First-principles data

* unsupported GaN(100) film (NaCl structure, Fm-3m, 8 cation layers), 2×2 cell, with 2 H2O taken up on each face per 36 Å² cell: r²SCAN+rVV10 (remark: not checked against measurements; only metastable; rough) triplet–singlet energy difference (positive when the singlet is lower) 1.8 eV
* free-standing wurtzite (P6_3mc) AlN(0001) slab with 6 cation layers, 2×2 cell, with 1 × (NH2⁻ added on the positive face and H⁺ added on the negative face) per 33 Å² cell: r²SCAN+rVV10 (remark: not checked against measurements; unsure, as the film's gap is nearly or fully closed in r2SCAN+rVV10; only metastable; rough) triplet–singlet energy difference (positive when the singlet is lower) -0.5 eV